* interstitial N at the asymmetric 52.2° grain boundary (3 -4 0)/(2 -11 10) (Σ75) in bcc Mo, site ranked 3 of 147 from the most stable by a learned potential, 0.67 solute atoms per nm²: r2SCAN (remark: not checked against measurements) solute energy relative to that at its most favourable site in bulk Mo (negative values indicate a segregation tendency) -1.98 eV